First-principles data

amorphous SiO2, one HCl molecule, at one cell's bottleneck, in a ring of 9 Si and 9 O atoms, centred 2.05 Å from the nearest atom of the undisturbed glass, closest contact H to O 1.70 Å, at the transition state
functional: r2SCAN+rVV10
remark: a learned potential made the glass
harmonic wavenumber ν̃ of the highest-frequency guest mode in a rigid glass matrix: 2610 cm^-1
2nd highest harmonic frequency from the guest-only partial Hessian: 620 cm^-1
3rd highest harmonic frequency from the guest-only partial Hessian: 370 cm^-1
4th highest harmonic vibrational wavenumber of the guest in the rigid glass: 290 cm^-1
5th highest harmonic vibrational wavenumber of the guest in the rigid glass: 170 cm^-1

methyl-terminated OSG (SiCOH) with Me/Si ≈ 0.67 (Si27C18O45H54 cell), one NH3 molecule, at one cell's bottleneck, centred 1.9 Å from the nearest atom of the undisturbed glass, closest contact H to H 2.11 Å, at the transition state
functional: r2SCAN+rVV10
remark: the glass is a bond-switching model; what the saddle joins is unconfirmed; the barrier is only a lower bound for its path; a lower path may be missing
harmonic wavenumber ν̃ of the highest-frequency guest mode in a rigid glass matrix: 3570 cm^-1
2nd highest harmonic frequency from the guest-only partial Hessian: 3550 cm^-1
3rd highest harmonic frequency from the guest-only partial Hessian: 3440 cm^-1
4th highest harmonic vibrational wavenumber of the guest in the rigid glass: 1660 cm^-1
5th highest harmonic vibrational wavenumber of the guest in the rigid glass: 1640 cm^-1
6th highest harmonic vibrational wavenumber of the guest in the rigid glass: 1060 cm^-1